distrontium iridium tetroxide (Sr₂IrO₄) in I4/mmm, #139
functional: r²SCAN
Fermi-level density of states: 0.30 per eV per atom

K2MgFeCl6 in C2/m
functional: r2SCAN+U
effective mass of electrons along the crystallographic b axis: 4.7 m_0
electron effective mass perpendicular to the ab plane: 4.7 m_0

Na3 O8 Rh3 Sn1 in R3̄m, #166
functional: HSE
calculated bandgap energy: 3.13 eV

Ce1 K2 O3 in C2/m, #12
functional: r²SCAN
hole eff. mass (2° from a): 4.8 m_0
mh* (∥ b): 6.8 m_0
mh* (2° from c*): 16 m_0

Fe6 In6 Y1 in Immm, #71
functional: r²SCAN
N_4d(EF) of Y in states/(eV·Y atom): 0.69
N_3d(EF) of Fe in states/(eV·Fe atom): 0.82
N_5s(EF) of In in states/(eV·In atom): 0.030
N_5p(EF) of In in states/(eV·In atom): 0.24

Ca2PuBr6 in R-3
functional: r2SCAN+rVV10
Pu-projected spin moment magnitude from a calculation with spin-orbit coupling: 5.38 μB
net spin moment μS from a spin-orbit calculation: 5.87 μB per formula unit

Sc3CuZn3Si2 in P-62m
functional: r²SCAN
cell volume per atom: 16.1 Å^3/atom

As1 P1 S3 in Ima2, #46
functional: r2SCAN+rVV10 shifted to the HSE06 gap
calculated absorption edge offset above Eg: 0.23 eV
photon energy at which the direct absorption coefficient reaches 10 μm⁻¹: 3.33 eV
direct optical absorption coefficient α at λ = 589 nm: 0.00 per μm
limiting efficiency of a 0.5-micrometre-thick solar cell based on the direct absorption spectrum: 7.3 %

Au2 Sr2 Y1 in P4/mbm, #127
functional: r²SCAN
N_4d(EF) of Sr in states/(eV·Sr atom): 0.50
N_4d(EF) of Y in states/(eV·Y atom): 1.27
N_5d(EF) of Au in states/(eV·Au atom): 0.041

In1 Sb3 Zr5 in P6₃/mcm, #193
functional: r²SCAN
magnitude of the Sb quadrupole coupling constant: 25.6 MHz
maximum antimony nuclear quadrupole resonance (NQR) frequency: 6.90 MHz

Ag1 Ga4 Mg5 in P4/mmm, #123
functional: r²SCAN
elastic constant C11: 59.3 GPa
elastic constant C12: 57.3 GPa
elastic constant C13: 52.7 GPa
elastic constant C33: 64.8 GPa
elastic constant C44: 30.1 GPa
elastic constant C66: 29.6 GPa

Cu2 O4 Sc1 in I4₁/a, #88
functional: r²SCAN
valence-band hole effective mass within the ab plane: 8.1 m_0
effective mass of holes in the c direction: 7.1 m_0

LaFeTeO6 in P-31c
functional: HSE
calculated bandgap energy: 3.78 eV

Ag5AtF4 in C2/m
functional: r²SCAN
per-atom electron population of the occupied Ag(4d) states: 9.9
occupied Ag 4d band centre relative to EF: -2.59 eV
per-atom electron population of the occupied At(6p) states: 5.2
occupied At 6p band centre relative to EF: -3.00 eV
per-atom electron population of the occupied F(2p) states: 5.7
occupied F 2p band centre relative to EF: -4.25 eV

La1 O6 Ru1 Sr2 in P2₁/c, #14
functional: r2SCAN shifted to the HSE06 gap
refractive index at 589 nm for light polarized at 18° to a: 2.29
refractive index along the b axis at 589 nm: 2.31
refractive index at 589 nm at 17° to the c axis: 2.33

Ca1 O6 P1 V1 in P2₁/c, #14
functional: r²SCAN
distance to the convex hull: 0.0 meV/atom
energy of cohesion: 5.82 eV per atom
mass per unit volume: 3.41 g/cm3